First-principles data

formula & symmetry & system & functional & remark & result \\
\hline
amorphous Ga-Zn oxide (Ga:Zn = 1:2) & - & O atom (bonded to 2 Ga and 1 Zn at 1.82 to 2.00 Å), defect-free, quenched sample 3 & r²SCAN with semicore states & such values missed their lab check; a learned potential made the glass & quadrupole coupling C_Q of ¹⁷O 5.78 MHz \\
ScAl$_{7}$N$_{8}$ & Cm & Ag$_{\mathrm{i}}$ defect, ordered structure, atoms exchanged with the bulk elements & HSE & a lower state may be missing; not converged with the cell's size; not checked against measurements & formation energy with Fermi level at valence band top (charge -1) 12.17 eV \\
amorphous ternary oxide containing gallium and zinc in a mole ratio of 1 to 5 & - & Zn atom (bonded to 4 O; 3.48 Å from the defect) at interstitial H (charge +1; as a hydroxyl; nearest metals Ga at 2.4 Å, Zn at 2.4 Å, Zn at 2.5 Å, Ga at 2.6 Å and Zn at 2.7 Å) & LAK on r²SCAN geometries & such values missed their lab check; a learned potential made the glass; the sign means little, as η is near 1 & quadrupole coupling C_Q of ⁶⁷Zn 18.8 MHz \\
SiH3 adsorbed on Ru(10-15) precovered with 5.9 Si per nm² & - & 1.35 nm² cell & r²SCAN+rVV10//rev-vdW-DF2 & the same calculation in rev-vdW-DF2 missed its lab check on clean surfaces & formation energy (against SiH4(g) and H2(g)) -2.78 eV \\
amorphous In-Ga-Zn oxide (In:Ga:Zn = 3:1:1) & - & O atom (bonded to 2 In and 2 Ga at 1.89 to 2.44 Å), defect-free, quenched sample 8 & r²SCAN with semicore states & such values missed their lab check; a learned potential made the glass & quadrupole coupling C_Q of ¹⁷O -3.24 MHz \\
cubic zinc sulphide & - & Pb$_{\mathrm{Zn}}$ defect, N↑ − N↓ equivalent to 1 μB at q = +1 and 0 μB at q = 0 & HSE & such values missed their lab check & emission width at 0 K (electron capture at charge +1) 0.30 eV; emission width at 0 K (hole capture at charge 0) 0.26 eV \\
β-silicon nitride & - & O$_{\mathrm{N}}$-H$_{\mathrm{i}}$, N site with Si coordination number 3 and average bond distance 1.74 Å, supercell moment 1 μB for charge -1, 0 μB for charge -2, metastable atomic arrangement for charge -1 & HSE06 + one-dimensional multiphonon theory & one charge is never the lowest (negative U); it has rearranged away from the named sites; the pair isn't bound at some charges; one vibration describes it poorly; other routes probably dominate; depends on where the coupling is taken; such values missed their lab check badly, and real capture can be far faster & direct multiphonon capture cross-section at 300 K (hole capture at charge -2) 6.7e-23 cm²; direct multiphonon capture cross-section at 150 K (hole capture at charge -2) 5.3e-23 cm²; direct multiphonon capture cross-section at 450 K (hole capture at charge -2) 1.6e-22 cm²; direct multiphonon capture coefficient at 300 K (hole capture at charge -2) 7.7e-16 cm³/s; activation energy of the capture cross-section near 300 K (hole capture at charge -2) 0.03 eV \\
a-In–Ga–Zn–O with cation ratio In:Ga:Zn = 2:3:1 & - & Ga atom (bonded to 4 O; 3.42 Å from the defect) at interstitial H (charge -1; as a hydroxyl; nearest metals Ga at 2.5 Å, In at 2.6 Å, In at 2.7 Å, In at 3.0 Å and In at 3.2 Å) & r²SCAN & not checked against measurements; a learned potential made the glass; it may ionize in a larger cell; metals trap two of the electrons, and in HSE06 such forms are almost never as stable as charge +1; without the cell's charged background, about 0.2 eV higher per unit of positive charge; with the core hole its sign may differ & initial-state Ga 1s binding-energy shift (relative to its element's mean in the defect-free film) -0.36 eV; initial-state Ga 1s binding-energy shift (relative to the same atom without the defect) -0.04 eV \\
monoclinic zirconium dioxide & P2$_{1}$/c & Nb$_{\mathrm{Zr}}$-v$_{\mathrm{O}}$, charge -1, spin 1, on the O site with 4 Zr at a mean 2.21 Å, about C1 symmetry, nucleus: O with 3 Zr at 2.17 to 2.19 Å and 1 Nb at 2.24 Å, 2.24 Å from the atom with the most spin & r²SCAN on HSE06 geometries & in a test radical the isotropic part was over 25% off the all-electron value & isotropic ¹⁷O hyperfine coupling a -1.84 MHz; axial ¹⁷O hyperfine coupling b (A∥ = a + 2b) 1.80 MHz \\
bixbyite indium(III) oxide & Ia$\bar{3}$ & Al$_{\mathrm{In}}$-Ga$_{\mathrm{In}}$, q = +1, S = 1/2, 6-fold and 6-fold coordinated In sites with mean O–In distances of 2.18 and 2.19 Å, approximate C1 symmetry & PBEsol on HSE06 geometries & - & net spin on all the Al atoms -0.01 electrons; net spin on all the Ga atoms 0.00 electrons; net spin on all the In atoms -0.01 electrons; net spin on all the O atoms 1.02 electrons \\
regular network Si-O bond near the interface of a-SiO$_{2}$ with an a-Y$_{2}$O$_{3}$ overlayer & - & 0.7 Å into the amorphous SiO2 from interface 1, total charge 0, reaction: among the atoms of Si-O + a free H atom, a step that breaks Y-O, Y-O and Si-O and forms Y-O, Y-O, Y-O and O-H & r²SCAN & one path at one site in one model; a more direct path may be much lower; an end point may not be fully relaxed; may include a change elsewhere in the stack; not checked against measurements & forward barrier 1.04 eV; reverse barrier 1.54 eV \\
α-cristobalite SiO2(101) with 4.9 single silanols per nm² & - & band of the Si-O stretch of O bonded to Hf and Si (mixed with the Hf-O stretch of O bonded to Hf and Si; one mode per cell) at the reacting site after the step O-Hf(C5H5)(NMe2)2* → O-HfH(C5H5)(NMe2)* + MeN=CH2 (earlier: HfCp(NMe2)3 binds at O-H and loses NMe2 as HNMe2), 1.6 nm² cell & GGA-PBEsol & the product may have lower forms & mean length of the stretching bonds 1.616 Å \\
α-Al$_{2}$O$_{3}$(0001), hydroxylated with 5.1 nm⁻² terminal OH and 5.1 nm⁻² bridging OH & - & reaction O-H* + SiH3(NiPr2) → O-SiH3* + HNiPr2 (first ligand exchange), 1.37 nm² surface cell & HSE06-D3(BJ)//r²SCAN+rVV10 & not checked against measurements & adsorption energy before reaction (negative if bound) -0.79 eV; reaction energy (from the separated reactants to the separated products) -0.92 eV; reaction energy (from the separated reactants to the adsorbed products, before desorption) -1.49 eV; desorption energy of the gaseous product 0.57 eV \\
polar-oriented Al$_{0.25}$Ga$_{0.75}$N with SiO$_{2}$ overlayers & - & Ga atom (bonded to 3 N at 1.91 to 2.00 Å and 1 O at 1.94 Å; bonded to the added O; 1.2 Å into the Al0.25Ga0.75N from the interface at the N face (000-1) of Al0.25Ga0.75N) at an N dangling bond (backed by two Al and one Ga) with O in place of the N (charge 0; 1.0 Å into the Al0.25Ga0.75N from the interface at the N face (000-1) of Al0.25Ga0.75N) in a stack & HSE & one small model of the interface & intrinsic-atomic-orbital (IAO) charge of Ga (ground state) 0.95 e \\
pristine (110) face of RuO$_{2}$ & - & ordered monolayer of the amine C4H11N (R-NH2 → RNH2*, R = butyl), areal density 2.55 nm⁻², 1-molecule supercell & rev-vdW-DF2 & not checked against measurements; r2SCAN+rVV10's magnetism here may be an artefact & work function of the uncoated surface 5.67 eV \\
a single Ga adatom on bare tetragonal W2N(001), of the β-Mo2N type & - & - & transition-state theory on rev-vdW-DF2 & the same calculation in r2SCAN+rVV10 missed its lab check on barriers; the surface is metastable, as it has a lower form & rate per path of hopping in the easiest direction (25 °C) 0.0040 s⁻¹; rate per path of hopping in the easiest direction (100 °C) 4.4 s⁻¹; rate per path of hopping in the easiest direction (250 °C) 13000 s⁻¹; rate per path of hopping in the easiest direction (400 °C) 1.1e+06 s⁻¹ \\
reaction SiF$_{3}$-OTi(OH)$_{3}$ + HF (aqueous Si–O cleavage, Ti silicate cluster model) & - & with 3 extra explicit water molecules and 1 M etchant, via an associative route & ωB97M-V/C-PCM//B3LYP-D4 & this method missed its lab check; includes the metal's uptake of water; the metal may hold too few waters; forms with a further bridge, which can be much lower, were left out & Gibbs energy of the third intermediate relative to the separated reactants (adduct, 25 °C) -8.5 kJ/mol; Gibbs energy of the fourth intermediate relative to the separated reactants (adduct, 25 °C) 4.1 kJ/mol; Gibbs energy of the fifth transition state relative to the separated reactants (Si-O breaks, 25 °C) 10.3 kJ/mol; Gibbs energy of the product complex relative to the separated reactants (25 °C) -8.6 kJ/mol \\
4H-silicon carbide & - & Ru$_{\mathrm{Si}}$ defect, 4H polytype, charge +1, spin 1/2, on the hexagonal site of Si, about C1 symmetry, nucleus: Ru with 4 C at 1.95 to 1.97 Å, part of the defect and with the most spin & DD-PBE0 on HSE06 geometries & not checked against measurements; sensitive to the k-mesh; rough, as it's sensitive to the k-mesh; the sign means little, as η is near 1 & quadrupole coupling eQVzz/h of ¹⁰¹Ru -152 MHz \\
RuTi & Pm$\bar{3}$m & Ni diffusion by exchange with a vacancy, on the Ti sublattice, in a pair with one Ti vacancy & optB86b-vdW on r²SCAN geometries & the same calculation in r2SCAN missed its lab check; an upper bound & activation energy of diffusion at a fixed vacancy concentration 2.85 eV \\
hydroxylated wurtzite ZnO(0001) with a bridging OH density of 5.6 × 10¹⁴ cm⁻² & - & surface Zn atom (bonded to 3 O, and to Cl of the adsorbate; 1.5 Å below the adsorbate-free surface's top heavy atom) beside intact adsorbed SiH2Cl2, areal coverage of 0.92 per square nanometer & r²SCAN ΔSCF on r²SCAN+rVV10 geometries & its lab check passed, but had no case like this; the slab has an unscreened polarization field; the slab's own field lowers the top's lines by roughly 0.2 eV against the substrate's; at best metastable, as a reacted form is lower; a bond of the surface opens & core-level Zn 2p3/2 binding-energy shift (relative to the substrate's own line) 0.45 eV; initial-state part of the Zn 2p3/2 shift (relative to the substrate's own line) 0.43 eV \\
wet-etch step in which H$_{3}$PO$_{4}$ in water breaks the Si-O bond of the SiO$_{2}$ cluster model Si(OH)$_{2}$F-OSi(OH)$_{3}$ & - & with 4 extra explicit water molecules and 1 M etchant, via an associative route & ωB97M-V/SMD//B3LYP-D4 & this method missed its lab check & electronic energy of the product complex relative to the separated reactants -48.9 kJ/mol \\
CH$_{3}$CHCH$_{2}$* dissociating to CH$_{3}$CHCH* + H* on Al/Cu-terminated θ-CuAl$_{2}$(101) & - & - & rev-vdW-DF2 & this method missed its lab check & activation barrier from the adsorbed reactant 0.99 eV; energy of the transition state relative to the gas-phase reactant 0.58 eV \\
zinc-blende gallium(III) phosphide & F$\bar{4}$3m & Si$_{\mathrm{Ga}}$-H$_{\mathrm{i}}$, q = 0, C3v & PBEsol at r²SCAN's lattice & - & bond length Si-H (at the defect, 64-site cell, one k-point) 1.565 Å \\
oxygen interstitial close to the amorphous HfO$_{2}$/amorphous In$_{2}$O$_{3}$ interface & - & inside the amorphous In$_{2}$O$_{3}$ film, 5.0 Å off interface 2, +2 state bonded to 2 indium and 1 oxygen, -2 state bonded to 3 indium & HSE & one site in one model; the defect moves or rebonds away from this site & net spin moment (charge state 0) 0.00 μB; length of the O atom's shortest bond, to In (charge state 0) 2.130 Å; intrinsic atomic orbital (IAO) charge of the O atom (charge state 0) -0.82 e \\
surface step CHOH* → CH* + OH* on Al-terminated ZrAl$_{3}$(110) with the D0₂₃ structure & - & - & harmonic transition-state theory on rev-vdW-DF2 & this method missed its lab check on barriers & log10 of the forward rate constant in s⁻¹ (200 °C) 10.8; log10 of the forward rate constant in s⁻¹ (300 °C) 11.0; log10 of the forward rate constant in s⁻¹ (400 °C) 11.2; log10 of the backward rate constant in s⁻¹ (300 °C, per site at unit coverages) -8.5 \\
bare (101) surface of anatase TiO$_{2}$ & - & O atom (bonded to C, and to Ti of the surface; accepting an H bond from O) of intact adsorbed acetylacetone (enol), areal coverage of 0.86 per square nanometer & PBEsol ΔSCF on r²SCAN+rVV10 geometries & not checked against measurements & core-level O 1s binding-energy shift (relative to O bonded to C in gaseous Hacac) 0.39 eV \\
hydroxylated (001) surface of monoclinic HfO$_{2}$ with 7.6 bridging OH groups per nm² & - & band of the Hf-Cl stretch of Cl bonded to Hf (mixed with the Hf-O stretch of OH bonded to two Hf; one mode per cell) at the reacting site before the step O-H* + (O)2HfCl2* → (O)3HfCl* + HCl (earlier: HfCl4 binds at O-H and loses Cl as HCl, then the grafted group loses Cl as HCl to another O-H; one surface proton had also moved), cell area 1.1 nm² & rev-vdW-DF2 & not checked against measurements; less sure, as it couples to atoms that were held & infrared intensity (per cell, field normal to the surface) 17 km/mol \\
CH3CH(CH3)OH adsorbed on Mo(110) precovered with 2.3 (EtCp) per nm² & - & 1.75 nm² cell & rev-vdW-DF2 & this method missed its lab check on clean surfaces & adsorption energy (negative if bound) -0.62 eV \\
an O vacancy with added H near the interface of HfO2/SiO2 on Si(001) (model 2) & - & 0.8 Å into the amorphous SiO2 from interface 1, the upper (001) face of Si against SiO2 & TASK & one site in one model; the passivant doesn't stay bonded at the defect; its depth differs with its charge; the same calculation in HSE06 missed its lab check & transition level above valence band of Si (+1/-1) 0.41 eV \\
Hf on W's site beside O on Se's site in free-standing monolayer 2H-WSe$_{2}$ & - & - & HSE & a lower bound, as the guest's own compounds aren't counted; not checked against measurements & formation energy when neutral (W-rich, with Hf from hcp Hf and O from O2 gas) -3.65 eV; formation energy when neutral (Se-rich, with Hf from hcp Hf and O from O2 gas) -4.62 eV \\
Cu diffusion along the Σ3(112)[1$\bar{1}$0] symmetric tilt GB in fcc Rh & - & - & RPBE & the same calculation in r2SCAN missed its lab check & segregation energy from its most stable site in bulk Rh (negative if bound) -0.12 eV \\
gas-phase dissociation CoCp(CO)(CNMe) → Co(CO)(CNMe) + Cp & - & CNMe: methyl isocyanide & PBE0-D3(BJ)//ωB97X-D3(BJ) & not checked against measurements & bond dissociation energy at 0 K 3.17 eV \\